TiN(111), with a full layer of O in the places of the next N, and H on one O in three, carrying the product of O-H* + MoCp2H2 → O-MoH(C5H5)2* + H2, reaction MoH(C5H5)2* + H2 → MoH2(C5H5)2* + H* (with that H on an atom that held the fragment), 0.93 nm² surface unit cell
functional: rev-vdW-DF2//r²SCAN+rVV10
remark: not checked against measurements; a product has no bond to the surface, and might desorb; other bonds change too; the precursor's own reaction is doubtful; the reference surface relaxed to a lower form
ΔEr for forming the adsorbed products from the non-interacting reactants, with the surface annealed: -1.65 eV

clean ruthenium (0001) surface, reaction Ru(tmm)(CO)3 → Ru(tmm)(CO)2* + CO* (Ru(tmm)(CO)3 = tricarbonyl(trimethylenemethane)ruthenium) at a full inhibitor layer of pinacolborane (bound by HBpin → BC6H12O2* + ½ H2; 2.5 per nm²), less one molecule per cell,, 1.57 nm² surface unit cell
functional: rev-vdW-DF2//r²SCAN+rVV10
remark: not checked against measurements
adsorbed-product state energy with respect to the isolated reactants: -3.63 eV

clean (100) surface of TiC, reaction HfCp(NMe2)3 → Hf(NMe2)3* + C5H5* (HfCp(NMe2)3 = (cyclopentadienyl)tris(dimethylamido)hafnium), 1.21 nm² surface unit cell
functional: optB88-vdW//r²SCAN+rVV10
remark: not checked against measurements
ΔEr for forming the adsorbed products from the non-interacting reactants, with the surface annealed: -1.07 eV

OH-terminated amorphous HfO₂ (6.7 OH nm⁻²), reaction O-H* + HfCl4 → O-HfCl3* + HCl at a full inhibitor layer of 1,2-ethanedithiol (bound by ethanedithiol + OH* → C2H5S2* + H2O; 3.3 per nm²), 1.19 nm² surface unit cell
functional: ωB97M-V//r²SCAN+rVV10
remark: not checked against measurements; one patch of a glass that a learned potential made
adsorbed-product state energy with respect to the isolated reactants: -1.29 eV

amorphous Al₂O₃ with an OH density of 7.2 per nm², holding the product of O-H* + MoOF₄ → O-MoOF₃* + HF, reaction MoOF3* + H2 → MoHF3(OH)*, 1.11 nm² surface unit cell
functional: HSE06-D3(BJ)//r²SCAN+rVV10
remark: not checked against measurements; one patch of a glass that a learned potential made; the slab has a lower form
adsorbed-product state energy with respect to the isolated reactants: 0.88 eV

amorphous Si₃N₄ film surface with NH₂ and NH site densities of 4.3 and 4.3 nm⁻², respectively, reaction N-H* + Ru(EtCp)2 → N-Ru(EtCp)* + EtCpH (Ru(EtCp)2 = bis(ethylcyclopentadienyl)ruthenium) at a full inhibitor layer of (3-aminopropyl)triethoxysilane (bound by APTES → SiC9H22NO3* + H*; 1.7 per nm²), 1.16 nm² surface unit cell
functional: r²SCAN+rVV10
remark: not checked against measurements; its edge-sharing tetrahedra may be unusually reactive; one patch of a glass that a learned potential made; the reference layer relaxed to a lower form; the slab has a lower form
adsorbed-product state energy with respect to the isolated reactants: 1.62 eV

bare W(110), reaction SiMe2(tBu)(NMe2) → C8H20NSi* + H* (by C-H scission; SiMe2(tBu)(NMe2) = (tert-butyl)(dimethylamino)dimethylsilane), 1.13 nm² cell
functional: optB88-vdW//r²SCAN+rVV10
remark: not checked against measurements
ΔEr for forming the adsorbed products from the non-interacting reactants, with the surface annealed: -1.90 eV

bare TaN(100), cubic phase, distorted, reaction EtOH → OEt* + H* (by O-H scission, with the H going to the surface's N; EtOH = ethanol), 1.54 nm² surface unit cell
functional: r²SCAN+rVV10
remark: not checked against measurements; a structure isn't fully relaxed; the ideal slab's distortion is peculiar to this cell
adsorbed-product state energy with respect to the isolated reactants: -1.93 eV

clean molybdenum (110) surface, reaction [C12H28NSi]* + Mo(CO)6 → [C12H28NSi]Mo(CO)5* + CO at a full inhibitor layer of (dimethylamino)dimethyl(octyl)silane (bound by SiMe2(nOct)(NMe2) → SiC12H28N* + ½ H2; 2.6 per nm²), 1.54 nm² surface unit cell
functional: optB88-vdW//r²SCAN+rVV10
remark: not checked against measurements
adsorbed-product state energy with respect to the isolated reactants: -0.01 eV
reaction energy from the separated reactants to the separated products: 0.24 eV

amorphous WO3 with 4.1 OH per nm² (a model of tungsten's native oxide), carrying the product of O-H* + Ru(EtCp)(dmpd) → O-Ru(EtCp)* + Hdmpd, reaction Ru(EtCp)* + H2 → RuH* + EtCpH, 1.46 nm² surface unit cell
functional: optB88-vdW//r²SCAN+rVV10
remark: not checked against measurements; a structure isn't fully relaxed; one patch of a glass that a learned potential made; the precursor's own reaction is doubtful
reaction energy from the separated reactants to the separated products: 3.56 eV
desorption energy E_des of the gas-phase product: 3.48 eV

Cl-capped silicon (100)-(2×1) surface, one Cl on each atom of the dimers, reaction Hf(NEtMe)4 → Hf(NEtMe)3* + NEtMe* (opening one of the surface's Si-Si bonds; Hf(NEtMe)4 = tetrakis(ethylmethylamido)hafnium), 1.18 nm² surface unit cell
functional: r²SCAN+rVV10
remark: not checked against measurements
adsorbed-product state energy with respect to the isolated reactants: 1.43 eV

amorphous MoO3 with 4.1 OH per nm² (a model of molybdenum's native oxide), carrying the product of Ru(chd)(CO)3 → Ru(chd)(CO)2* + CO, reaction Ru(chd)(CO)2* + H2 → Ru(chd)(CO)2(H2) (which leaves the surface), 1.46 nm² cell
functional: rev-vdW-DF2//r²SCAN+rVV10
remark: not checked against measurements; its electronic state is in doubt; one patch of a glass that a learned potential made; the precursor's own reaction is doubtful
adsorbed-product state energy with respect to the isolated reactants: 0.39 eV
desorption energy E_des of the gas-phase product: 0.82 eV

clean Ge(100)-p(2×2) with buckled dimers, reaction Si3H8 → Si2H5* + SiH3*, 1.28 nm² surface unit cell
functional: r²SCAN+rVV10
remark: not checked against measurements
adsorbed-product state energy with respect to the isolated reactants: -2.18 eV

α-cristobalite SiO2(101) with 4.9 Cl per nm², reaction RuO4 → RuO4 (which only trades O with the surface, and is left with no bond to it), 1.63 nm² cell
functional: HSE06-D3(BJ)//r²SCAN+rVV10
remark: not checked against measurements; a product has no bond to the surface, and might desorb; other bonds change too
adsorbed-product state energy with respect to the isolated reactants: -0.39 eV

hydroxylated m-ZrO₂(-111) with 4.5 bridging OH/nm², reaction [C4H9S]* + MoO2Cl2 → Cl* + [C4H9S]MoO2Cl* at a full inhibitor layer of butanethiol (bound by BuSH + OH* → C4H9S* + H2O; 3.0 per nm²), 1.33 nm² surface unit cell
functional: optB88-vdW//r²SCAN+rVV10
remark: not checked against measurements
reaction energy from the separated reactants to the separated products: 0.24 eV

amorphous InGaZnO4 with 6.9 OH per nm², reaction O-H* + Hf(NEtMe)4 → O-Hf(NEtMe)3* + HNEtMe (Hf(NEtMe)4 = tetrakis(ethylmethylamido)hafnium), 2.33 nm² cell
functional: optB88-vdW//r²SCAN+rVV10
remark: not checked against measurements; one patch of a glass that a learned potential made; other bonds change too; the slab has a lower form
adsorbed-product state energy with respect to the isolated reactants: -3.40 eV
reaction energy from the separated reactants to the separated products: -2.27 eV
desorption energy E_des of the gas-phase product: 1.13 eV

AlN(0001), with NH2 on three in four of the top Al atoms and NH3 on the rest, carrying the product of Mo(C6H6)2 → Mo(C6H6)* + C6H6, reaction Mo(C6H6)* + H2 → Mo(H2)* + C6H6 (with the co-reactant's H-H bond parted), 1.00 nm² surface unit cell
functional: HSE06-D3(BJ)//r²SCAN+rVV10
remark: not checked against measurements; its electronic state is in doubt; the polar slab has an unscreened field; the precursor's own reaction is doubtful
reaction energy from the separated reactants to the separated products: 1.43 eV

clean copper (111) surface, reaction [C2H3O2]* + Ru(chd)(CO)3 → [C2H3O2]Ru(chd)(CO)2* + CO (Ru(chd)(CO)3 = tricarbonyl(1,3-cyclohexadiene)ruthenium) at a full inhibitor layer of acetic acid (bound by AcOH → C2H3O2* + ½ H2; 6.7 per nm²), 1.48 nm² surface unit cell
functional: r²SCAN+rVV10
remark: not checked against measurements
adsorbed-product state energy with respect to the isolated reactants: 1.14 eV
reaction energy from the separated reactants to the separated products: 1.15 eV

hydroxylated (0001) surface of wurtzite ZnO with 5.6 bridging OH groups per nm², reaction HfCl4 → HfCl3* + Cl* at a full inhibitor layer of butanethiol (bound by BuSH + OH* → C4H9S* + H2O; 5.5 per nm²), less one molecule per cell,, 1.44 nm² surface unit cell
functional: ωB97M-V//r²SCAN+rVV10
remark: not checked against measurements; in the adsorbed product the ligand only bridges to the surface; other bonds change too; the polar slab has an unscreened field
adsorbed-product state energy with respect to the isolated reactants: -1.60 eV

Co native oxide surface model: wurtzite CoO(0001), 5.7 OH/nm², all bridging, reaction Ru(cymene)(chd) → Ru(cymene)* + chd (Ru(cymene)(chd) = (1,3-cyclohexadiene)(p-cymene)ruthenium), 1.40 nm² surface unit cell
functional: optB88-vdW//r²SCAN+rVV10
remark: not checked against measurements; this method nearly closes the oxide's gap
adsorbed-product state energy with respect to the isolated reactants: -0.66 eV
reaction energy from the separated reactants to the separated products: 0.11 eV
desorption energy E_des of the gas-phase product: 0.77 eV

clean cobalt (0001) surface, reaction C2H3O2* + H2 → AcOH + H* at a full inhibitor layer of acetic acid (bound by AcOH → C2H3O2* + ½ H2; 6.8 per nm²), 1.47 nm² surface unit cell
functional: optB88-vdW//r²SCAN+rVV10
remark: r2SCAN+rVV10 missed its lab check on layers' densities and losses; other bonds change too
reaction energy from the separated reactants to the separated products: 0.53 eV
desorption energy E_des of the gas-phase product: 0.64 eV